reaction Mo((CH3)3CN)2Cl2* → Mo((CH3)3CN)Cl2* + (CH3)3CN* on Mo(110) precovered with 5.7 CH3 per nm², supercell area of 1.75 nm² | rev-vdW-DF2 (remark: this method missed its lab check on clean surfaces' barriers; a ligand has nearly left the adsorbed molecule; the barrier may be too high, as the path starts above the reactants' lowest state) | activation barrier from the adsorbed reactant: 0.85 eV